Mg2SnGe2O8 in C2/m, no. 12; DFT (PBEsol); calculated band gap 2.72 eV
CoNiGe (cobalt nickel germanide) in Pmc2_1, no. 26, neutral Ni vacancy (next to 4 Co, 5 Ge and 4 Ni), 24-atom supercell, referenced to the pure elements; DFT (PBEsol); ΔEf 0.61 eV
NiPSe3 in R-3, no. 148; rev-vdW-DF2 (remark: not the ground state); volume 20.6 Å³/atom
C14 Laves phase Na2Ba in P6_3/mmc, no. 194; SG4; DOS within ~0.4 eV of EF 0.853 states/eV per atom
LaY2Sc2 intermetallic, slab model of the (101) surface, about 12 Å thick, orientation given in the ordered crystal's axes, with zirconium in place of the outermost scandium; hybrid DFT (HSE06); work function Φ 2.98 eV
Pt4Mg5Ga intermetallic in C2/m, no. 12; hybrid DFT (HSE06); volume 18.1 Å³/atom
Rb2ReI6 in Fm-3m, (111) surface, 13.0 Å film; DFT (r2SCAN) (remark: not the ground state); ionization energy 5.75 eV
monoclinic LaTaO4 in P2_1/c, no. 14, Hf-on-La substitution, 1 out of 4; DFT (r2SCAN); calculated largest energy gap near the Fermi level 4.030 eV; calculated highest occupied to lowest unoccupied eigenvalue gap 0.000 eV
NbRhPtPd intermetallic in I-4m2, no. 119, Ir-on-Rh substitution, Ir doping level: 20%; DFT (LDA); DOS within ~0.4 eV of EF 0.697 states/eV per atom
Ti4Mo intermetallic in I4/m, no. 87, (100) facet, d_slab = 3.6 Å; DFT (r2SCAN); mean NN distance 2.642 Å; slab thickness between the outermost nuclei 2.348 Å; shortest interatomic distance d_min 2.605 Å
MnZrS3 (manganese zirconium sulfide) in P2_1/m, no. 11, (001) facet, d_slab = 14.4 Å; DFT (PBEsol); DOS within ~0.2 eV of EF 0.186 states/eV per atom; spin polarization near the Fermi level 29.07 %; maximum local spin moment 4.067 Bohr magnetons
Mn2IrCo3Ga2 intermetallic in P-4m2, no. 115, neutral Ga antisite on the Ir site, 32-atom simulation cell; DFT (r2SCAN); DOS within ~0.4 eV of EF 0.567 states/eV per atom; spin polarization near the Fermi level 13.89 %; net spin magnetization integrated over the cell 37.67 Bohr magnetons; maximum local spin moment 3.277 Bohr magnetons
TiTa2NbC4 (titanium tantalum niobium carbide) in P4mm, no. 99; AM05; DOS within ~0.4 eV of EF 0.320 states/eV per atom
VTe2 (vanadium telluride) in P-6m2, no. 187, neutral vanadium vacancy (site 3 of 3), 36-atom simulation cell; HSE06+D3(BJ); net spin magnetization integrated over the cell 11.91 Bohr magnetons; maximum local spin moment 1.679 Bohr magnetons
Mg4Sc5Ni intermetallic in P4/mmm, no. 123, (101) facet, d_slab = 12.6 Å; DFT (PBEsol); DOS within ~0.2 eV of EF 1.153 states/eV per atom; spin polarization near the Fermi level 11.81 %; maximum local spin moment 0.343 Bohr magnetons
VMnIr2 intermetallic in P4/mmm, no. 123; DFT (r2SCAN) (remark: doubtful); DOS within ~0.4 eV of EF 0.814 states/eV per atom; spin polarization near the Fermi level -36.65 %; maximum local spin moment 3.215 Bohr magnetons
InAl4As3Sb2 in Imm2, no. 44; MS-B86bl; hole effective mass (harmonic mean over directions) 0.216 m₀
SrIr2Ge2 (strontium iridium germanide) in I4/mmm, no. 139, (100) facet, d_slab = 6.3 Å; PET-OMAD-S (machine-learned potential); E_surf 1.47 J/m^2
LiCdI3 (lithium cadmium iodide) in C2/m, no. 12, 2D form, 1L nanosheet; HSE06+D3; calculated band gap 4.04 eV
Cu2C3S3 in P-1, no. 2, Pb-on-S substitution (site 1 of 3), 1 out of 12; N12 (remark: doubtful: it includes the strain energy of another functional's geometry); substitutional energy 1.71 eV
ordered Sn0.5Ge0.4375Si0.0625 in P1, no. 1, As-on-Sn substitution (site 3 of 8), 1 out of 16; SevenNet-l3i5 (machine-learned potential); substitutional energy 0.28 eV
Hf3AlN2 (hafnium aluminum nitride) in P6_3/mmc, no. 194, neutral Hf antisite on the Al site, 48-atom simulation cell; DFT (r2SCAN); mean outward NN displacement Δr around the defect 0.035 Å; maximum host-atom displacement 0.127 Å
CeRuAsO in P4/nmm, (101) surface, 7.2 Å film; DFT (r2SCAN) (remark: doubtful: the cell isn't fully relaxed); E_surf 1.50 J/m^2
VCu3O6 in Cmc21, (100) surface, 7.9 Å film; HSEsol; maximum local spin moment 0.762 Bohr magnetons